Computed values

- Hf₄NbVC₆ (C2/m): SOGGA11 calculated band gap 0.00 eV